Task: estimate the HSEsol result for SrBiO3 in P21/c.
Answer: calculated E_g^dir 2.29 eV, volumetric mass density 7.64 g/cc and energy above the lowest-energy combination of other phases 0 meV/atom

Q: What does DFT-HSE06 give for MgBeSe2 in Pna21?
A: The calculated E_g^dir is 4.12 eV.

Q: What does DFT-HSE06 give for Ba5SiO4Cl6 in C2/c?
A: The calculated E_g^dir is 6.22 eV.

Q: What does DFT-HSE06 give for SrSiF6 in R-3m?
A: The calculated E_g^dir is 10.07 eV and the calculated band gap in the presence of spin-orbit coupling is 10.07 eV.

Q: What does DFT-HSE06 give for MnPt2Se6 in P-31m?
A: The calculated E_g^dir is 0.46 eV and the calculated band gap in the presence of spin-orbit coupling is 0.42 eV.

Task: estimate the DFT-HSE06 result for Ca2HfO4 in Pbam.
Answer: calculated E_g^dir 5.47 eV

Task: estimate the DFT-HSE06 result for Sr2Ge2Se5 in P21/c.
Answer: calculated E_g^dir 2.15 eV and calculated band gap in the presence of spin-orbit coupling 2.13 eV

Q: What does DFT-HSE06 give for Tl2HgSiTe4 in I-42m?
A: The calculated E_g^dir is 1.03 eV.

Task: estimate the DFT-HSE06 result for BaMg2(PO4)2 in P-3.
Answer: calculated E_g^dir 6.63 eV

Task: estimate the DFT-HSE06 result for ZnIn2SnN4 in I-42m.
Answer: calculated E_g^dir 0.80 eV and calculated band gap in the presence of spin-orbit coupling 0.80 eV

Q: What does DFT-HSE06 give for Sb2Te3 in Pnma?
A: The calculated E_g^dir is 0.96 eV.

Task: estimate the DFT-HSE06 result for AlAsO4 in I41md.
Answer: calculated E_g^dir 2.90 eV

Task: estimate the r²SCANh result for sphalerite ZnTe.
Answer: calculated E_g^dir 2.34 eV, volumetric mass density 5.61 g/cc and energy above the lowest-energy combination of other phases -428 meV/atom
Experiment gives it a band gap of 2.3 eV (zincblende) and a density of 5.72 g/cm³ (cubic, 298 K).

Q: What does DFT-HSE06 give for diamond cubic Si in Fd-3m?
A: The calculated E_g^dir is 3.31 eV, the volumetric mass density is 2.32 g/cc and the energy above the lowest-energy combination of other phases is 0 meV/atom.
As measured, it has a smallest direct gap of 3.37 eV (0 K, at Gamma point) and a density of 2.33 g/cm³ (cubic, 298 K).

Task: estimate the DFT-HSE06 result for K2Na2ZnP2 in R-3m.
Answer: calculated E_g^dir 1.78 eV

Q: What does DFT-HSE06 give for VSbO5 in C2/c?
A: The calculated E_g^dir is 3.63 eV, the volumetric mass density is 4.15 g/cc and the energy above the lowest-energy combination of other phases is -24 meV/atom.